DFT results

According to DFT-r2SCAN, CdGa4As4S [R3m] has a calculated least direct gap of 0.87 eV.
According to vdW-DF3-opt2, the tantalum sulfide Ta2S [P4/nmm] has a calculated band gap of 0.00 eV.
According to DFT-r2SCAN, the protactinium lead carbide Pa2PbC [R-3m] has a formation energy of -0.39 eV/atom.
At the phonons alone in PBEsol, at 300 K level, CsK8Br [R3m] shows a mean free path of electrons at 300 K of 25.1 nm.
At the DFT-r2SCAN level, the scandium magnesium gallium boride Sc2Mg3Ga2B8 [P-3m1] shows a density of 3.72 g/cm³, an energy above competing phases of 145 meV/atom, a cohesive energy of 4.88 eV/atom and a states at Fermi level of 0.37 per eV per atom.
At the r2SCAN+U level, Hf4V2O13 [Ima2] shows a net magnetic moment of 0.00 μB/atom.
At the DFT-r2SCAN level, the (11-21) surface of GaGeP [P3m1] (remark: may be polar) shows a surface energy of 1.06 J/m2.
At the DFT-r2SCAN level, the (111) facet of Sr3SiO5 [P4/ncc] shows a surface energy of 1.11 J/m2.
According to anisotropic Eliashberg theory in r2SCAN, Sc3Zr4Tc16Al [P3m1] (spin-orbit: if heavy) has a superconducting temperature by anisotropic Eliashberg theory in r2SCAN, with any correction for spin-orbit coupling of 15.5 K.
According to strained cells' stresses (r2SCAN), ordered ZnSb0.5As0.5 [Pca21] (temperature: 600, bands: hse06, carriers: holes, doping: 19) has a longitudinal modulus, as AMSET was given it of 115 GPa.
According to r2SCAN+U, the sodium copper oxide NaCuO2 [Pnma] has a shear modulus of 39 GPa and a Young's modulus of 98 GPa.
At the r2SCAN+U level, the iron titanium oxide Fe2TiO5 [Cmc21] shows a largest atomic moment of 3.89 μB, a magnetisation of 0.00 T and a lead of parallel spins over the best other order of -159 meV per magnetic atom.